formula & space group & case & theory & remark & result \\
\hline
Co2NiSi6 & P-3m1 & neutral Co vacancy, 36-atom cell, from the pure elements & SevenNet-l3i5 (machine-learned potential) & - & E$_{f}$ 1.9 eV \\
monoclinic Ga$_{3}$Sn & Cm & (010)-oriented surface, film 5.2 angstroms in thickness & PBE & - & surface formation energy 0.4 J m⁻² \\
In3Se2S & Cm & sheet, 1 layer & PBEsol+D3 & - & E$_{vac}$ − E$_{VBM}$ 6.1 eV \\
cubic BaZrO$_{3}$ & - & O-site N (NO), 16.7% N-doped & PBEsol & - & lattice parameter a 4.213 Å; average nearest-neighbor distance at the 2-coordinate dopant site 2.173 Å; change in cell volume per atom 2.016 % \\
monoclinic ordered Mg$_{0.8}$Zn$_{0.2}$O & C2/m & O-site Cl (ClO) (next to 4 Mg and 2 Zn), 1 in every 15 substituted & PBE & - & lattice parameter a 10.24 Å; b lattice parameter 3.074 Å; c lattice constant 7.608 Å; average nearest-neighbor distance at the 6-coordinate dopant site 2.426 Å; change in cell volume per atom 7.340 % \\
PtCoO2 & R-3m & (11-20) surface, 7.0 Å film & PBE+U & doubtful: it includes the strain energy of another functional's geometry & surface formation energy 1.7 J m⁻² \\
HfTaN2 & P-6m2 & (11-20) surface, 9.1 Å film & vdW-DF2 & - & electronic density of states near the Fermi level (within about 0.2 eV) 0.485 states/eV per atom \\
CsKSnCl6 & F-43m & (110) surface, 7.4 Å film & PBE & - & mean nearest-neighbour distance 2.683 Å; extent of the slab's atomic coordinates along the surface normal 6.829 Å; minimum distance between any two atoms 2.450 Å \\
monoclinic BiAs & C2/m & (100)-oriented surface, film 7.2 angstroms in thickness & vdW-DF-cx & - & WF 4.3 eV \\
K4AgAuP2 & C2/m & - & WC & - & calculated E$_{gap}$ 1.0 eV \\
monoclinic ordered Sb$_{2}$S$_{1.5}$Se$_{1.5}$ & Pm & - & PBE+D3(BJ) & - & lattice parameter a 11.12 Å; b lattice parameter 3.918 Å; c lattice constant 11.51 Å; ρ 5.433 g/cc; mean nearest-neighbour distance 2.605 Å; angle between the a and c axes of the conventional cell 90.13 degrees \\
cubic GeC$_{7}$ & P$\bar{4}$3m & - & WC & doubtful: it includes the strain energy of another functional's geometry & mixing energy relative to C and Ge in the Fd$\bar{3}$m structure 703.3 meV/atom \\